* Ta2MoO6 (space group P-31m), (10-11) surface: r2SCAN+U+rVV10 surface energy σ 1.05 J/m²